DFT results

compound & space group & case & method & remark & hole mobility at 300 K (along the stress) [cm²/(V s)] \\
\hline
B3N2P & I-4m2, no. 119 & -1.6% axial strain in the [110] direction & PBEsol on HSE06 bands with spin–orbit coupling & doubtful & 189.6 \\
TiSiC2 & P-4m2, no. 115 & -1.5% axial strain in the [110] direction & PBEsol on HSE06 bands with spin–orbit coupling & - & 62.72 \\